* Mg2HfPt9 (P4/mmm): r2SCAN meta-GGA ε1 at 633 nm 11, imaginary dielectric function ε2(633 nm) 26
* Pd2CuGe4 (R-3m): r2SCAN meta-GGA ε1 at 633 nm -10, imaginary dielectric function ε2(633 nm) 22
* La5Al2Sn5 (C2/m): r2SCAN meta-GGA ε1 at 633 nm 1.7, imaginary dielectric function ε2(633 nm) 18
* Y4GeAs2Se (P2/m): r2SCAN meta-GGA ε1 at 633 nm 7.5, imaginary dielectric function ε2(633 nm) 9.0
* Ag5Br6 (C2/m): r²SCAN+rVV10 ε1 at 633 nm 3.0, imaginary dielectric function ε2(633 nm) 0.11
* BaCuInSn2 (Imm2): r2SCAN meta-GGA ε1 at 633 nm -0.30, imaginary dielectric function ε2(633 nm) 25
* BaPt2ZnAl (I-4m2): r2SCAN meta-GGA ε1 at 633 nm -9.1, imaginary dielectric function ε2(633 nm) 13
* MgCo2Si (P4/mmm): r2SCAN meta-GGA ε1 at 633 nm -1.9, imaginary dielectric function ε2(633 nm) 23
* Y3Zr3Rh9Si2 (P-62m): r2SCAN meta-GGA ε1 at 633 nm -0.94, imaginary dielectric function ε2(633 nm) 19
* Ag3Au4Sn (I4/mmm): r2SCAN meta-GGA ε1 at 633 nm -17, imaginary dielectric function ε2(633 nm) 13
* LaYbSn (I4/mmm): r2SCAN meta-GGA ε1 at 633 nm 0.66, imaginary dielectric function ε2(633 nm) 18
* ScTi2Pt2In3 (Amm2): r2SCAN meta-GGA ε1 at 633 nm 0.38, imaginary dielectric function ε2(633 nm) 25
* LaTe (P63/mmc): r²SCAN+rVV10 ε1 at 633 nm 2.3, imaginary dielectric function ε2(633 nm) 2.9
* Tc3Pt (P63/mmc): r2SCAN meta-GGA ε1 at 633 nm 16, imaginary dielectric function ε2(633 nm) 45
* Rb3Ag2CaCl9 (P-3m1): r²SCAN+rVV10 ε1 at 633 nm 0.56, imaginary dielectric function ε2(633 nm) 1.1
* Ti2SbSe6 (C2/m): r²SCAN+rVV10 ε1 at 633 nm 5.1, imaginary dielectric function ε2(633 nm) 7.7